We ran DFT-r2SCAN on In at the Σ5 (210)[001] symmetric tilt grain boundary in fcc Rh (substituting for Rh 1.9 Å from the boundary plane, one solute atom per 0.81 nm²) (remark: this method missed its lab check) and found that its energy change on moving the solute from a substitutional site in bulk Rh to the segregation site is -0.51 eV.
When the Rh(111)/Si-terminated 3C-SiC(111) coincidence interface containing Mo (1 solute per 0.75 nm², 4:3 surface unit cell match, twist angle 30°, SiC strain 0.7% and 0.7%) is calculated with DFT-PBEsol (remark: not checked against measurements; an idealized interface, with no sites tried inside the SiC), the min E_seg vs. substitutional solute in bulk Rh (E_seg < 0: segregation favored) is -0.08 eV.
When palladium at the coincidence-lattice interface of rhodium (111) with the oxygen-terminated (0001) face of α-quartz SiO2 (1 solute per 0.81 nm², 13:4 surface unit cell match, twist angle 13.9°, SiO2 strain -1.5% and -1.5%) is calculated with DFT-PBEsol (remark: not checked against measurements; an idealized interface, with no sites tried inside the SiO2), the min E_seg vs. substitutional solute in bulk Rh (E_seg < 0: segregation favored) is -0.51 eV.
When tin at the coincidence-lattice interface of rhodium (111) with the tantalum-terminated (0001) face of WC-type TaN (1 solute per 1.00 nm², 16:13 surface unit cell match, twist angle 13.9°, TaN strain 1.5% and 1.5%) is calculated with DFT-r2SCAN (remark: not checked against measurements; an idealized interface, with no sites tried inside the TaN), the min E_seg vs. substitutional solute in bulk Rh (E_seg < 0: segregation favored) is -0.25 eV.